{"formula": "a free-standing (10-10) film of 6 cation layers cut from wurtzite (P63mc) ZnO", "case": "2×1 cell, with 2 H2O taken up on each face per 34 Å² cell", "xc": "LDA on r2SCAN+rVV10 geometries", "remark": "not checked against measurements", "energy relative to the bulk wurtzite (P63mc) phase and free H2O at 0 K [meV per cation]": -84.7}
{"formula": "6-cation-layer free-standing (10-10) slab of hexagonal wurtzite AlN (P63mc)", "case": "2×1 cell, with 2 H2O taken up on each face per 31 Å² cell", "xc": "r2SCAN on r2SCAN+rVV10 geometries", "remark": "not checked against measurements", "energy relative to the bulk wurtzite (P63mc) phase and free H2O at 0 K [meV per cation]": -158.0}
{"formula": "a free-standing (10-10) film of 6 cation layers cut from wurtzite (P63mc) GaN", "case": "2×1 cell, with 5 H2O taken up on each face per 33 Å² cell", "xc": "PBEsol on r2SCAN+rVV10 geometries", "remark": "not checked against measurements", "energy relative to the bulk wurtzite (P63mc) phase and free H2O at 0 K [meV per cation]": -263.3}